Fe2O18Se6Zn3 in P21/c was studied in r²SCAN+U, where its C11 equals 129 GPa, its C12 equals 33.2 GPa, its C13 equals 45.3 GPa, its C22 equals 71.3 GPa, its C23 equals 33.5 GPa and its C33 equals 78.5 GPa.
La6PdGa2 in P-62m was studied in DFT-r2SCAN, where its C11 equals 65.6 GPa, its C12 equals 47.6 GPa, its C13 equals 34.4 GPa, its C33 equals 74.7 GPa and its C44 equals 25.8 GPa.
Pt6SnZn in P4/mmm was studied in DFT-r2SCAN, where its C11 equals 305 GPa, its C12 equals 192 GPa, its C13 equals 189 GPa, its C33 equals 297 GPa, its C44 equals 87.6 GPa and its C66 equals 90.4 GPa.
alpha-hafnium diantimonide was studied in DFT-r2SCAN, where its C11 equals 157 GPa, its C12 equals 55.4 GPa, its C13 equals 56.3 GPa, its C22 equals 156 GPa, its C23 equals 61.2 GPa and its C33 equals 142 GPa.